Simulation summary

We ran hybrid DFT (HSE06) on the potassium thallium indium bromide K₂TlIn₃Br₆ (No. 5) (remark: doubtful: it includes the strain energy of another functional's geometry) and found that its formation energy referenced to the Immm phases of KTl₂Br₃ and KIn₂Br₃ is 0.037 meV per atom.
When the potassium thallium indium bromide KTlInBr₃ (No. 44) is calculated with DFT (LDA), the formation energy referenced to the Immm phases of KTl₂Br₃ and KIn₂Br₃ is 0.035 meV per atom.
When the potassium thallium indium bromide K₂Tl₃InBr₆ (No. 5) is calculated with rev-vdW-DF2 (remark: doubtful: it includes the strain energy of another functional's geometry), the formation energy referenced to the Immm phases of KTl₂Br₃ and KIn₂Br₃ is 0.049 meV per atom.